First-principles data

## CoPd2 in Immm, +2.25% biaxial strain in the (001) plane, other dimensions held
SevenNet-0 (machine-learned potential) results
strain energy per atom: 17.39 meV atom⁻¹
average in-plane normal stress (+ tensile, − compressive): 8.305 GPa

## CoCu15 in P-6m2, no. 187
GGA-PBEsol results
lowest optical-branch frequency at the BZ center (negative for an imaginary mode): 80.36 1/cm

## ordered CdS0.4Se0.2Te0.4 in Cm, no. 8
PET-OMAD-S (machine-learned potential) results
polycrystalline shear modulus in the Voigt-Reuss-Hill approximation: 14.88 GPa
E_VRH: 40.53 GPa
Poisson's ratio from the Hill-averaged bulk and shear moduli: 0.362
longitudinal sound speed in the polycrystalline material: 3.534 km/s
transverse acoustic velocity vT in polycrystalline form: 1.642 km/s
Debye temperature from elastic constants: 179.4 K

## MoAlO2 in R-3m, no. 166, at 12 GPa
HSE results
computed energy gap: 0.00 eV

## InGa2Al3As6 in P3m1, -0.8% uniaxial strain along [11-20]
AK13 results
CBM effective mass: 0.20 m0

## Na3InCl6 in R3, no. 146
GGA-PBEsol results
volume: 24.8 Å^3/atom

## In2Al4P3Sb3 in P3m1, no. 156, -3% biaxial strain in the (0001) plane
r²SCAN results
strain energy per atom: 21.01 meV atom⁻¹
average in-plane normal stress (+ tensile, − compressive): -4.299 GPa

## Ta2Nb2SiP7 in P1
r²SCAN results
formation energy from the elements: -0.66 eV/atom

## VRhCoNi in Pmmm, no. 47
MACE-MPA-0 (machine-learned potential) results
polycrystalline shear modulus in the Voigt-Reuss-Hill approximation: 136.9 GPa
E_VRH: 345.3 GPa
Poisson's ratio from the Hill-averaged bulk and shear moduli: 0.261
longitudinal sound speed in the polycrystalline material: 6.777 km/s
transverse acoustic velocity vT in polycrystalline form: 3.852 km/s
Debye temperature from elastic constants: 553.5 K

## Al2B2NAs3 in Amm2
optB88-vdW results
density of states N(E) averaged over approximately EF ± 0.2 eV: 0.137 states/eV per atom

## FeInO4 in I41md
r²SCAN results
formation energy from the elements: -1.31 eV/atom

## Zr2AgAuIn4 in Amm2, no. 38
SOGGA results
computed energy gap: 0.00 eV

## AlGa in R-3m, -1.5% biaxial strain in the (0001) plane
LDA results
remark: doubtful: the k-mesh, or the interpolation on it, may be too coarse
lowest optical-branch frequency at the BZ center (negative for an imaginary mode): 86.04 1/cm

## C5H5Cl3Ti in P2_1/m, no. 11, at 1 GPa
LDA results
remark: doubtful
directional harmonic mean hole mass ⟨1/mh*⟩⁻¹: 3.684 m0

## Pd2Ni in I4/mmm, no spin
HSE results
density of states N(E) averaged over approximately EF ± 0.4 eV: 1.171 states/eV per atom

## RbKNaSb in P-6m2, no. 187
revTPSS results
remark: doubtful: it includes the strain energy of another functional's geometry
formation energy from the elements: -0.44 eV/atom